At the r²SCAN+rVV10 level, Ba₂Ca₂Bi₂O (I4/mmm) shows an atomic volume of 31.0 A^3/atom.
According to r²SCAN+rVV10, IrSi3P3 (P1) has an atomic volume of 16.6 A^3/atom.
According to GGA-PBEsol, Li5Sc6Zn2Al5 (P4/mmm) has an atomic volume of 18.3 A^3/atom.
At the r²SCAN level, RbPt₄Si₃ (P4/mmm) shows an atomic volume of 20.1 A^3/atom.